First-principles data

LAK on r²SCAN geometries gives an O atom (bonded to 2 In, 1 Ga and 1 Zn; to 1 In, 1 Ga and 1 Zn without the defect; 3.76 Å from the defect) at interstitial H (charge +1; as a hydroxyl; nearest metals Ga at 2.5 Å, In at 2.7 Å, In at 2.7 Å, In at 2.8 Å and Zn at 3.1 Å) in a-InGaZnO₄ (low density, 5.53 g/cc) (remark: such values missed their lab check; a learned potential made the glass) a ¹⁷O C_Q of 4.17 MHz.